DFT results

Within HSE06, a sheet of Sb2Te3 (-0.5% biaxial strain in its plane) is found to have a calculated E_gap of 1.02 eV. trigonal CGe₂Sn₃ (P3m1, #156) was studied in PET-OMat-S (machine-learned potential), where its c44 equals 26.95 GPa, its isotropic Poisson ratio (VRH) equals 0.275, its hardness (Vickers, empirical estimate) equals 4.208 GPa, its polycrystalline P-wave velocity equals 4.003 km/s, its transverse acoustic velocity vT in polycrystalline form equals 2.229 km/s and its ΘD (elastic) equals 251.6 K.